ordered Cd₀.₄Zn₀.₆S₀.₆Te₀.₄ (R3m) by PET-OMAD-S (machine-learned potential) → c44 17.86 GPa, Poisson's ratio (Hill) 0.334, longitudinal wave velocity of the polycrystalline aggregate 3.987 km s⁻¹, transverse sound velocity vt of the polycrystalline aggregate 1.991 km s⁻¹, Debye temperature ΘD from the average sound velocity 228.2 K
Al1 La1 Zn3 (I4mm) by PET-OMat-S (machine-learned potential) → c44 42.46 GPa, Poisson's ratio (Hill) 0.278, longitudinal wave velocity of the polycrystalline aggregate 4.355 km s⁻¹, transverse sound velocity vt of the polycrystalline aggregate 2.415 km s⁻¹, Debye temperature ΘD from the average sound velocity 294.4 K
Mo3 Nb1 Ta1 (R3m) by MACE-MPA-0 (machine-learned potential) → c44 133.0 GPa, Poisson's ratio (Hill) 0.345, longitudinal wave velocity of the polycrystalline aggregate 6.071 km s⁻¹, transverse sound velocity vt of the polycrystalline aggregate 2.950 km s⁻¹, Debye temperature ΘD from the average sound velocity 387.0 K
BaInN (P4/nmm) by PET-MAD-S 1.6 (machine-learned potential) → c44 21.76 GPa, Poisson's ratio (Hill) 0.291, longitudinal wave velocity of the polycrystalline aggregate 3.728 km s⁻¹, transverse sound velocity vt of the polycrystalline aggregate 2.025 km s⁻¹, Debye temperature ΘD from the average sound velocity 233.6 K
Ag1 Cu3 Pt1 (R3m) by EAM (force field) → c44 32.18 GPa, Poisson's ratio (Hill) 0.379, longitudinal wave velocity of the polycrystalline aggregate 3.968 km s⁻¹, transverse sound velocity vt of the polycrystalline aggregate 1.754 km s⁻¹, Debye temperature ΘD from the average sound velocity 247.4 K
La2 Mg1 N1 Y1 (P4/mmm) by SevenNet-l3i5 (machine-learned potential) → c44 23.68 GPa, Poisson's ratio (Hill) 0.332, longitudinal wave velocity of the polycrystalline aggregate 3.814 km s⁻¹, transverse sound velocity vt of the polycrystalline aggregate 1.915 km s⁻¹, Debye temperature ΘD from the average sound velocity 216.6 K
Ni5 Pd1 (R32) by EAM (force field) → c44 47.30 GPa, Poisson's ratio (Hill) 0.325, longitudinal wave velocity of the polycrystalline aggregate 5.037 km s⁻¹, transverse sound velocity vt of the polycrystalline aggregate 2.566 km s⁻¹, Debye temperature ΘD from the average sound velocity 376.6 K
SrRh2GeP (I4mm) by PET-OMAD-S (machine-learned potential) → c44 58.69 GPa, Poisson's ratio (Hill) 0.228, longitudinal wave velocity of the polycrystalline aggregate 4.299 km s⁻¹, transverse sound velocity vt of the polycrystalline aggregate 2.553 km s⁻¹, Debye temperature ΘD from the average sound velocity 322.9 K
WVPd4 (P4/mmm) by PET-OMAD-S (machine-learned potential) → c44 103.1 GPa, Poisson's ratio (Hill) 0.318, longitudinal wave velocity of the polycrystalline aggregate 5.063 km s⁻¹, transverse sound velocity vt of the polycrystalline aggregate 2.618 km s⁻¹, Debye temperature ΘD from the average sound velocity 358.7 K
stannite Ag₂CdGeSe₄ by DFT (PBEsol) → c44 20.71 GPa, largest normal-mode wavenumber at the simulation cell's Brillouin-zone center 260.8 1/cm, Poisson's ratio (Hill) 0.379, longitudinal wave velocity of the polycrystalline aggregate 3.630 km s⁻¹, transverse sound velocity vt of the polycrystalline aggregate 1.603 km s⁻¹, Debye temperature ΘD from the average sound velocity 182.6 K
Be1 N2 O1 Zn3 (P4/mmm) by SevenNet-0 (machine-learned potential) → c44 40.93 GPa, Poisson's ratio (Hill) 0.390, longitudinal wave velocity of the polycrystalline aggregate 5.812 km s⁻¹, transverse sound velocity vt of the polycrystalline aggregate 2.468 km s⁻¹, Debye temperature ΘD from the average sound velocity 382.2 K
Au4 Nb1 (I4/m) by PET-OMat-S (machine-learned potential) → c44 47.02 GPa, Poisson's ratio (Hill) 0.399, longitudinal wave velocity of the polycrystalline aggregate 3.413 km s⁻¹, transverse sound velocity vt of the polycrystalline aggregate 1.401 km s⁻¹, Debye temperature ΘD from the average sound velocity 180.8 K